formula & space group & theory & remark & result \\
\hline
cubic HfTaV$_4$ & F-43m, cubic & r2SCAN meta-GGA & the magnetic order is undecided & maximum local magnetic moment 0.30 Bohr magnetons; μ$_{0M}$ 0.24 T; spin polarization ratio at the Fermi energy (absolute value) 57 %; ferromagnetic stabilization energy relative to the lowest competing magnetic order 0.0 meV per magnetic atom \\
TaFePt2 & I4/mmm & r2SCAN meta-GGA & - & maximum local magnetic moment 2.90 Bohr magnetons; μ$_{0M}$ 0.51 T; spin polarization ratio at the Fermi energy (absolute value) 43 %; ferromagnetic stabilization energy relative to the lowest competing magnetic order 132 meV per magnetic atom \\
β-chromic arsenate & - & r2SCAN+U & the magnetic order is undecided & maximum local magnetic moment 2.41 Bohr magnetons; μ$_{0M}$ 0.52 T; ferromagnetic stabilization energy relative to the lowest competing magnetic order 0.0 meV per magnetic atom \\
monoclinic ScNb$_2$O$_6$ & P2$_1$/c, monoclinic & r2SCAN meta-GGA & the magnetic order is undecided & maximum local magnetic moment 0.22 Bohr magnetons; μ$_{0M}$ 0.10 T; spin polarization ratio at the Fermi energy (absolute value) 68 %; ferromagnetic stabilization energy relative to the lowest competing magnetic order 3 meV per magnetic atom \\